Simulation summary

- Ga4Al3As7 [R3], at 4 GPa: LAK (remark: doubtful: the result may owe much to the strain of another method's geometry) hole effective mass m_h* harmonically averaged over directions 0.230 mₑ
- CaB4O7 [#63]: DFT-PBEsol hole effective mass m_h* harmonically averaged over directions 2.726 mₑ